First-principles data

F on N's site near the interface of Si3N4 on the polar faces of GaN, 3.2 Å into the GaN from interface 1, the Ga face, (0001), of GaN against Si3N4
functional: HISS
remark: one site in one model; the same calculation in HSE06 missed its lab check
defect transition level (+2/0) above E$_V$ of GaN: 2.99 eV

In-Ga-Zn oxide (amorphous, 2:3:1 metal atomic ratio), In atom (bonded to 7 O; to 6 O without the defect; 2.68 Å from the defect) at interstitial H (charge +1; as a hydroxyl; nearest metals Zn at 2.5 Å, In at 2.7 Å, Zn at 2.7 Å, In at 2.8 Å and Ga at 3.1 Å)
functional: r²SCAN
remark: such values missed their lab check, which had only other elements; a learned potential made the glass; includes a lasting rearrangement of the glass
nuclear quadrupole interaction constant C_Q(¹¹⁵In): 59 MHz
asymmetry parameter of the nuclear quadrupole interaction: 0.18

O2 adsorbed on Ir(211) precovered with 9.1 O per nm², 1.09 nm² cell
functional: RPBE//rev-vdW-DF2
remark: the same calculation in rev-vdW-DF2 missed its lab check on clean surfaces; the layer rearranges into a higher form than its reference, and a lower one may exist; it may split as it lands; the layer has a lower arrangement that the search missed; the search may have missed a lower arrangement of the layer
coverage-induced change in adsorption energy from the clean surface (positive if weaker): 1.92 eV

β-Si3N4(0001) with 6.0 F and 6.0 NH per nm², band of the Si-F stretch of F bonded to Si (mixed with the antisymmetric Si-N stretch of NH bonded to two Si; motion of the slab's own bonds; 9 modes per cell), in-plane cell area of 1.5 nm²
functional: rev-vdW-DF2
remark: such values missed their lab check in r2SCAN+rVV10
intensity-weighted centroid of the harmonic frequencies: 846 cm-1

TiO$_2$ (α-PbO$_2$ prototype, 16 f.u.) with 1 Sr-for-Ti and 2 Ta-for-Ti substitutions, energetically preferred among sampled configurations, mechanically free
functional: r2SCAN+rVV10
remark: this method missed its lab check; the rutile cell can't hold a distortion that may lower it; the α-PbO2-type cell is partly reconstructed; these methods wrongly put other TiO2 phases below rutile; the α-PbO2-type cell's phonons weren't tested
total energy with respect to the rutile phase: -64.4 meV per formula unit

zincblende silicon carbide, Cu on the Si site, 3C polytype, charge +1, spin 1, about C3v symmetry, nucleus: C with 3 Si at 1.87 to 1.89 Å and 1 Cu at 2.00 Å, 2.0 Å from the atom with the most spin, mean of 3 alike
functional: r2SCAN on HSE06 geometries
remark: in a test radical the isotropic part was over 25% off the all-electron value
carbon-13 contact hyperfine coupling: 32.2 MHz
dipolar ¹³C hyperfine coupling constant T (A∥ = a$_{iso}$ + 2T): 16.0 MHz

shorted capacitor of wurtzite Al0.67Sc0.33N (0001) on Mo(110) and under Ru(0001), 8 cation planes thick, ordered alloy with zigzag chains of the rarer cation, bcc Mo and hcp Ru strained to fit the film, abrupt single-domain model, polarized away from the top interface, at the interface that the polarization points toward
functional: r2SCAN+rVV10
remark: not checked against measurements
number of contacts per unit area between film N and electrode Mo atoms: 1.2 per nm²
minimum N(film)–Mo(electrode) interatomic distance d$_{min}$: 2.58 angstrom
average N(film)–Mo(electrode) bond length: 2.58 angstrom
number of contacts per unit area between film Al and electrode Mo atoms: 19.3 per nm²
minimum Al(film)–Mo(electrode) interatomic distance d$_{min}$: 2.74 angstrom
average Al(film)–Mo(electrode) bond length: 3.00 angstrom

Si-Si bond cleavage in Si(OH)$_3$-Si(SiH$_3$)$_3$ (a cluster model of silicon) by OH⁻ in aqueous solution, 3 additional explicit water molecules, 1 M etchant, associative mechanism
functional: ωB97M-V/SMD//B3LYP-D4
remark: this method missed its lab check; the change with temperature is unreliable
ΔG‡(80 °C, largest rise from reactants or any earlier minimum): 54.4 kJ mol⁻¹
log10 of the Eyring rate constant per bond (s⁻¹) at 80 °C and 1 M etchant: 4.8

antiparallel bilayer of CdI2-type ZnCl2 on GaS in AbbA CbA stacking, anion positions in capital letters, lowest plane first, strained to remove the lattice mismatch
functional: HSE06 on r2SCAN+rVV10 geometries
remark: not checked against measurements
calculated energy band gap: 3.25 eV

the reaction H2* → 2 H* on Al/Co-terminated CoAl(110) precovered with 7.7 CH3 per nm², 0.91 nm² cell
functional: harmonic transition-state theory on optB88-vdW//rev-vdW-DF2
remark: the same calculation in rev-vdW-DF2 missed its lab check on clean surfaces' barriers
base-10 logarithm of the per-site reverse rate constant in s⁻¹ at 300 °C and unit coverages: -3.8
base-10 logarithm of the reaction probability per incident gas molecule at 300 °C, if not blocked by the layer: -12.3

In-Ga-Zn oxide (amorphous, 5:1:6 metal atomic ratio), Zn atom (bonded to 4 O at 1.90 to 2.07 Å), non-defective cell, melt-quench realization 7
functional: r²SCAN
remark: such values missed their lab check; a learned potential made the glass
⁶⁷Zn NMR quadrupolar coupling parameter C_Q: 32.9 MHz
asymmetry parameter of the nuclear quadrupole interaction: 0.59

O vacancy near the interface of amorphous HfO$_2$ on monolayer MoS$_2$, 3-coordinated site (all Hf) in amorphous HfO$_2$, 5.0 Å away from interface 2
functional: HSE06+D3(BJ)
remark: one site in one model
total spin moment in charge state +1: 1 Bohr magnetons
nearest Hf–Hf spacing across the vacancy for q = +1: 3.56 angstrom
maximum on-site spin moment from Hirshfeld partitioning, on Hf, charge state +1: 0.28 Bohr magnetons

La atom occupying an W site in amorphous W$_2$C, average over sites
functional: RPBE on r2SCAN geometries
remark: not checked against measurements; a learned potential made the glass; some hops end in hardly any well; only 1 site gave a value; sites were chosen for an easy hop of the host's atom
E$_m$ into a neighbouring V_W: 0.24 eV

cluster of 5 Cu atoms on the 2×1-reconstructed Si(100) surface with one H adsorbed on each dimer atom
functional: r2SCAN+rVV10
remark: this method missed its lab check; reactions weren't searched for, so a lower one may exist
energy difference E(surface bonds broken) − E(lowest intact form): -1.22 eV

bixbyite dysprosia, Ag in an interstitial position
functional: r2SCAN with HSE06 band edges
remark: a lower state may be missing; less sure for a partly filled d or f shell; the carriers may be the host's own; the host's gap may be too narrow
(+2/+1) double donor level above the valence band: 1.06 eV
(+2/+1) double donor level below the conduction band: 4.39 eV

CH3 adsorbed on Si-terminated tetragonal WSi2(112) precovered with 12.9 O per nm², 1.24 nm² cell
functional: r2SCAN+rVV10//rev-vdW-DF2
remark: the same calculation in rev-vdW-DF2 missed its lab check on clean surfaces; the surface itself rearranges; may include a further rebuilding of the surface
chemisorption or physisorption energy (negative if bound): -2.42 eV
coverage-induced change in adsorption energy from the clean surface (positive if weaker): 0.45 eV